DFT results

La8Rh5Ag in I-4, zirconium substitutional on lanthanum (next to 1 Ag and 2 Rh), sublattice concentration 1/16 | HSE (remark: doubtful) | substitution energy 0.64 eV
Rh5Pt4 in I4/mmm, (001) surface, 7.7 Å film | GGA-PBEsol | density of states within about 0.2 eV of the Fermi energy 1.691 states/eV per atom
Y6SiS5 in C2/m | GGA-PBEsol | density of states within about 0.4 eV of the Fermi energy 0.371 states/eV per atom | shear modulus (VRH average) 54.63 GPa | Young's modulus (Voigt–Reuss–Hill average) 137.4 GPa | Poisson's ratio (Hill) 0.258
Sc4In3AlN8 in Pmm2, C substituting for N (site 3 of 6), 1 in 16 | GGA-PBEsol | substitution energy 3.80 eV
wurtz-kesterite Li2ZnSnSe4, tellurium substitutional on selenium (site 2 of 4), sublattice concentration 1/16 | DFT-LDA | calculated largest spacing between adjacent energy levels near the Fermi level 1.457 eV | calculated electronic gap between occupied and empty levels 1.457 eV; vs observed: undoped Li2ZnSnSe4 (monoclinic, Pc): band gap = 2.0 eV
NbMn2S6 in C2/m, freestanding sheet, 2 monolayers | rVV10 | total magnetic moment per atom 0.58 μB per atom
Rb2SrSnTe4 in I-42m, (100) surface, 13.0 Å film | r²SCAN | ionization energy 5.47 eV
Nb5Mo4Co in P4/mmm, (110) surface, 9.0 Å film | HSE (remark: doubtful: it includes the strain energy of another functional's geometry) | surface energy σ 2.23 J m-2
ordered Ba0.5Sr0.5AgSb in P-3m1, neutral vacant silver site, cell size N_atoms = 24 | r²SCAN | average displacement of first-nearest-neighbor atoms away from the defect site -0.031 angstrom | max. displacement of host atoms 0.080 angstrom
Mo5Ru8Co in Cm, tungsten substitutional on molybdenum (next to 8 Mo and 4 Ru), sublattice concentration 1/15 | GAM | density of states within about 0.4 eV of the Fermi energy 1.058 states/eV per atom
FeCo5 in P-3m1, (10-10) surface, 13.6 Å film | r²SCAN (remark: doubtful: the cells may differ in a second way, such as a distortion that only some of them made, so their differences needn't come from the stated change) | electron work function 4.76 eV
MgB2GeO6 in R-3, neutral vacant oxygen site, cell size N_atoms = 40 | HSE | average displacement of first-nearest-neighbor atoms away from the defect site -0.143 angstrom | max. displacement of host atoms 0.265 angstrom
BaAuSbTe3 in P21/m | r²SCAN | lattice parameter along the a axis 9.277 angstrom | unit cell dimension b 4.511 angstrom | c 9.939 angstrom | mass density 6.866 g/cc | mean nearest-neighbor separation 3.030 angstrom | lattice angle β of the conventional cell 102.7 degrees
ordered InAs0.75Sb0.25 in P1, tin substitutional on antimony, sublattice concentration 1/4 | HSE (remark: doubtful: it includes the strain energy of another functional's geometry) | substitution energy 1.20 eV
WRuB4 in P-6m2, hafnium substitutional on tungsten, sublattice concentration 1/4 | WC | density of states within about 0.4 eV of the Fermi energy 0.334 states/eV per atom
Pd2Au8Al in P-1, neutral vacant gold site (site 1 of 4), 33-atom cell, μi = μi(pure element) | PET-OMAD-S (machine-learned potential) | defect formation energy 0.86 eV
blue gold (AuIn2), silicon substitutional on gold, sublattice concentration 1/8 | DFT-LDA | density of states within about 0.4 eV of the Fermi energy 0.342 states/eV per atom
Ba2Pd4GaSb3 in P-4m2, neutral vacant barium site, cell size N_atoms = 30 | r2SCAN+SOC | density of states within about 0.4 eV of the Fermi energy 0.524 states/eV per atom
Ti2WNi in P4/mmm, (110) surface, 6.6 Å thin film | DFT-LDA (remark: doubtful: it includes the strain energy of another functional's geometry) | surface energy σ 2.80 J m-2
wolframite-type InVO4 in P2/c | r²SCAN | mh* (harmonic average over directions) 1.230 m₀
Au6Ag5Ge in C2/m, (010) surface, 8.6 Å thin film | r²SCAN | mean nearest-neighbor separation 2.751 angstrom | film thickness t from the outermost nuclear positions 7.256 angstrom | minimum nearest-neighbour distance 2.635 angstrom
Pd2NiAu in R-3m, (10-10) surface, 5.6 Å thin film | HSE | total magnetic moment per atom 0.45 μB per atom
La2PdAs in Cmcm | vdW-DF-cx | calculated energy band gap 0.00 eV
RbAu3Si in R3m, (11-20) surface, 10.2 Å thin film | r²SCAN | ionization energy 3.74 eV
Na4TcO5 in I4, neutral vacant sodium site, 30-atom cell, μi = μi(pure element) | GGA-PBEsol | defect formation energy 1.40 eV
TaWCo4 in P-3m1 | PBEsol+SOC | density of states within about 0.4 eV of the Fermi energy 1.462 states/eV per atom
Au3Ag2 in P4/m, neutral silver on the gold site (next to 8 Ag and 4 Au), in the gold-rich limit, using a cell of 30 atoms | r²SCAN | defect formation energy 0.26 eV
CaBiSbO4 in C2/m | optB88-vdW | mh* (harmonic average over directions) 2.390 m₀
Ag2SnS2Se in Cmc2_1, (100) surface, 18.3 Å thin film | HISS+SOC | calculated energy band gap 1.96 eV
MoTe2, freestanding sheet | MS-B86bl | EA 3.80 eV
Ba2GeO2Te2 in P21/m, (010) surface, 9.6 Å film | HSE | calculated minimum direct band gap 2.175 eV
ordered In0.6Ga0.4As0.3P0.3Sb0.4 in C222 | GGA-PBEsol (remark: doubtful: it relaxed to a cell whose proportions differ from the given one's by over 8%) | enthalpy of formation -0.14 eV per atom